{"formula": "RbLi₂NbS₄", "sg": "I4̄2m, #121", "xc": "r2SCAN+rVV10", "energy above hull [meV/atom]": 48, "cohesive energy [eV/atom]": 4.25, "density [g/cm³]": 2.74}
{"formula": "NaU2O2Br6", "sg": "Immm", "xc": "r2SCAN+rVV10", "electron density of states mass [m_e]": 12, "effective density of conduction states at 300 K [per cm³]": 1.1e+21, "distance to the next conduction band of its spin [eV]": 0.52, "hole density of states mass [m_e]": 16, "effective density of valence states at 300 K [per cm³]": 1.7e+21, "distance to the next valence band of its spin [eV]": 0.53}
{"formula": "BaNiCuAl₅", "sg": "Imm2, #44", "xc": "DFT (r2SCAN)", "mean Bader charge (Ba) [e]": 1.13, "mean Bader charge (Ni) [e]": -3.30, "mean Bader charge (Cu) [e]": -2.73, "mean Bader charge (Al) [e]": 0.98}
{"formula": "Ag2ZrTe3", "sg": "C2/m", "xc": "r2SCAN+rVV10 shifted to the HSE06 gap", "refractive index at long wavelengths": 3.50, "electronic permittivity": 12.3, "refractive index at 589 nm": 3.93, "birefringence at long wavelengths": 0.291, "birefringence at 589 nm": 0.639, "onset of direct absorption at 1 per μm [eV]": 1.11}
{"formula": "TlCdI3", "sg": "Pnma", "xc": "r2SCAN+rVV10 shifted to the HSE06 gap", "refractive index at long wavelengths": 2.38, "electronic permittivity": 5.69, "refractive index at 589 nm": 2.54, "birefringence at long wavelengths": 0.025, "birefringence at 589 nm": 0.031, "Abbe number": 11}
{"formula": "Fr₂AgF₆", "sg": "I4/mmm, #139", "xc": "DFT (r2SCAN)", "nearest neighbours (Ag–F) [Å]": 1.90, "nearest neighbours (Fr–F) [Å]": 3.26}
{"formula": "Zr₃NiIrCuAl₃", "sg": "P6̄, #174", "xc": "DFT (r2SCAN)", "field gradient Vzz (Al) [×10²¹ V/m²]": -0.81, "field gradient's asymmetry (Al)": 0.83, "quadrupole coupling size (Al) [MHz]": 2.88, "highest NQR line (Al) [MHz]": 0.784}
{"formula": "Ce2ZrS5", "sg": "Pnma", "xc": "DFT (r2SCAN)", "mean Bader basin volume (Ce) [Å³]": 19.3, "mean Bader basin volume (Zr) [Å³]": 12.6, "mean Bader basin volume (S) [Å³]": 24.6}